Computed values

monoclinic ordered PbMg₀.₅Cd₀.₅SnSe₃ (space group C2), (010) in-plane biaxial strain of -0.5% by hybrid DFT (HSE06) => a-axis length 7.279 Å, lattice constant b 12.66 Å, cell length c 7.281 Å, ρ 6.683 g cm⁻³, mean nearest-neighbor separation 2.844 Å, shortest Se–neighbor distance in the first coordination shell 2.751 Å
trigonal Ag1 Cl6 Co1 Na2 (space group P3̄m1) by PET-OMat-S (machine-learned potential) => formation energy from the elements -1.16 eV atom⁻¹
monoclinic Br5 Lu2 (space group P2₁/m), under uniaxial strain of +3% in the [010] direction by HISS (remark: doubtful: the average over energy may be far from the value at the Fermi level itself, and can even change the other way) => near-Fermi-level density of states (DOS, window half-width ≈ 0.4 eV) 0.357 states/eV per atom
tetragonal Co2 Sn1 Zr2 (space group P4/mbm) by MACE-MPA-0 (machine-learned potential) => formation energy from the elements -0.43 eV atom⁻¹
rhombohedral Ca4 Cd1 Sn2 (space group R3̄m), at 2 gigapascals by PET-MAD-S 1.6 (machine-learned potential) => volume 29.7 Å^3/atom
monoclinic Fe1 I1 O1 (space group P2/c) by r2SCAN+rVV10 => volume 20.4 Å^3/atom
tetragonal Co1 Ir4 Zn1 (space group P4/mmm) by PET-OMat-S (machine-learned potential) => lowest optical phonon frequency at Γ (imaginary shown as negative) 58.61 cm⁻¹
cubic Ba2 Co1 O6 Os1 (space group Fm3̄m) by DFT (LDA) (remark: not the ground state) => near-Fermi-level density of states (DOS, window half-width ≈ 0.2 eV) 0.828 states/eV per atom, spin polarisation near the Fermi level 19.98 %, highest spin magnetic moment among all atomic sites 2.507 Bohr magnetons
orthorhombic Ag1 Ba1 Cu1 Se2 (space group Cmme) by HSE12+SOC (remark: doubtful) => average electron effective mass 0.46 mₑ
RbVS2O8 (space group C2/m) by PET-OMat-S (machine-learned potential) => B_0 32 GPa
tetragonal ordered MgHf₀.₅Zr₀.₅IrGa (space group P4̄m2) by DFT (r2SCAN) => formation energy from the elements -0.57 eV atom⁻¹
monoclinic ordered HfS₀.₅Te₁.₅ (space group C2/m) by rev-vdW-DF2 => formation energy from the elements -1.02 eV atom⁻¹
tetragonal Co2 Ni5 Sn1 (space group I4/mmm), at 2.5 gigapascals by DFT-PBEsol => volume 11.3 Å^3/atom
tetragonal Hf3 Mn2 Pd1 (space group P4/mmm) by r2SCAN+rVV10 => near-Fermi-level density of states (DOS, window half-width ≈ 0.2 eV) 0.389 states/eV per atom
tetragonal Co2 Ta1 Ti1 (space group P4/mmm), under uniaxial strain of -4.5% in the [001] direction, other dimensions fixed by DFT (r2SCAN) => mean nearest-neighbor separation 2.566 Å, shortest Ta–neighbor distance in the first coordination shell 2.566 Å, maximum distance from Ta to its first-shell neighbors 3.084 Å
cubic O2 W1 (space group Fm3̄m) by DFT (r2SCAN) => B_0 326 GPa
VMo8 (space group I4/mmm) by DFT-PBEsol => B_0 272 GPa
orthorhombic Ag3 Bi1 Se4 (space group Pmn2₁) by DFT (r2SCAN) => formation energy from the elements -0.10 eV atom⁻¹
tetragonal B3 In2 N5 (space group I4̄m2) by LAK => calculated direct band gap 1.065 eV
orthorhombic La1 Mn1 P2 Ru1 (space group F222) by hybrid DFT (HSE06) (remark: doubtful: it includes the strain energy of another functional's geometry) => formation energy from the elements -0.75 eV atom⁻¹
cubic ordered BaTe₀.₇₅S₀.₂₅ (space group Pm3̄m) by PET-OMat-S (machine-learned potential) => volume 42.1 Å^3/atom
hexagonal Ge1 Ni1 (space group P6₃/mmc) by DFT (r2SCAN) => near-Fermi-level density of states (DOS, window half-width ≈ 0.2 eV) 0.458 states/eV per atom, ⟨v_F⟩ 7.089 10⁵ m/s, ΔE relative to P213 -146.3 meV atom⁻¹
rhombohedral ordered Cd₀.₄Zn₀.₆S₀.₈Te₀.₂ (space group R3m) by DFT-PBEsol (remark: without LO-TO splitting) => top zone-centre optical mode 329 cm⁻¹
orthorhombic Fe1 Ni5 (space group Cmmm) by SevenNet-l3i5 (machine-learned potential) => B_0 195 GPa
Cu3AuZn (space group C2/c) by BEEF-vdW (remark: doubtful: it includes the strain energy of another functional's geometry) => formation energy from the elements -0.04 eV atom⁻¹
Hg3PbTe4 (space group P-43m) by DFT (r2SCAN) => B_0 35 GPa
orthorhombic ordered Ba₀.₅Sr₀.₅RuO₃ (space group Imm2) by MACE-MPA-0 (machine-learned potential) (remark: without LO-TO splitting) => top zone-centre optical mode 568 cm⁻¹
Cs2RbCrF6 (space group Fm-3m) by HSEsol => shear modulus (VRH average) 16.16 GPa, VRH Young's modulus 42.59 GPa, C11 81.15 GPa, C12 17.77 GPa, C44 9.93 GPa, highest spin magnetic moment among all atomic sites 2.561 Bohr magnetons
orthorhombic Cd1 Cu2 O3 (space group Cmmm) by DFT-PBEsol => volume 11.5 Å^3/atom
cubic As1 Co1 Pt1 (space group F4̄3m), cell parameters taken from CoNiAs by MS-B86bl => calculated energy band gap 0.00 eV
Bi3O4Cl (space group P4/mmm) by DFT-PBEsol => calculated direct band gap 1.430 eV
hexagonal Mn1 P2 W1 (space group P6₃/mmc) by PBEsol+SOC => magnetization M 0.38 μ_B/atom